Formula; Symmetry; Case; Functional; Remark; Result
Ti2Cr2AlC3 MAX phase; -; Hf_Ti defect, 25% Hf doping; BLYP; -; "D(E) averaged from about 0.4 eV below to about 0.4 eV above EF 0.567 states/eV per atom; spin polarization near the Fermi level 24.09 %; net spin magnetisation per cell 4.213 μB; largest local magnetic moment (spin contribution) 1.124 μB"
In2MnZr2S6 (indium manganese zirconium sulfide); C2/m; -; r2SCAN+rVV10; "not the ground state; doubtful: it includes the strain energy of another functional's geometry"; E_form -1.33 eV per atom
Ba2LaRuO6; P-1; -; PBE0; "not the ground state; doubtful"; "calculated largest eigenvalue gap in the neighborhood of the Fermi level 2.931 eV; calculated highest occupied to lowest unoccupied eigenvalue gap 2.931 eV"
intermetallic HfIrCu4; F-43m; Ta_Hf defect, substitution level 1/4; PET-OMAD-S (machine-learned potential); -; substitution energy E_sub 0.76 eV
ZrRuIrRh; Pmmm; -; MACE-MPA-0 (machine-learned potential); -; atomic volume 15.7 Å³/atom
Sc3In2GaN6; P-3m1; P substituting for N (next to 3 Ga and 3 In), 1 in 18; HSE06 hybrid DFT; -; "calculated largest eigenvalue gap in the neighborhood of the Fermi level 1.563 eV; calculated highest occupied to lowest unoccupied eigenvalue gap 1.563 eV"
intermetallic Ba2AgIn7; P-4m2; -; SOGGA; -; D(E) averaged from about 0.4 eV below to about 0.4 eV above EF 0.390 states/eV per atom
Ba3SrSe3Te; Pmmm; -; WC; doubtful: it includes the strain energy of another functional's geometry; energy of mixing ΔE_mix (reference states: Ba4Se3Te and Sr4Se3Te, both in space group Pmmm) 11.74 meV atom⁻¹
K2HfH6 (potassium hafnium hydride); P-62m; (10-10)-oriented surface, 16.3 Å thick layer; HSE06 hybrid DFT; -; E_surf 0.40 J m-2
Mn2Ga2Si (manganese gallium silicide); P-3m1; (10-10)-oriented surface, 10.4 Å thick layer; vdW-DF-cx; -; calculated bandgap 0.00 eV
Nb2RhCo2; P4/mbm; (100) surface, 13.5 Å film; HSE06 hybrid DFT; -; calculated bandgap 0.00 eV
CaPb2Te3 (calcium lead telluride); -; (010) thin film, thickness of about 10 Å, with substitution of the outermost Ca by Zn; HISS; -; ionization energy 4.97 eV